Simulation summary

| formula | case | theory | remark | stable charge state q at E_F = E_V (ZnO) [e] | favored charge state under n-type-limit conditions, E_F = E_C of ZnO [e] |
|---|---|---|---|---|---|
| V_O near the amorphous-Al₂O₃/ZnO(11-20) interface | 3.5 Å into the amorphous Al2O3 from interface 2, at a site bonded to 3 Al | TASK | one site in one model; shallow levels aren't counted; a nearby site is lower; a lower state of another sort isn't counted; a lower structure may be missing | 2 | 1 |